Calculated properties

Compound  Space group  Functional  Remark  Energy relative to the P21/m order with 0% unlike pairs [meV/atom]
ordered Cd0.5Hg0.5ClBr  Pm  DFT-LDA  doubtful: it includes the strain energy of another functional's geometry  0.345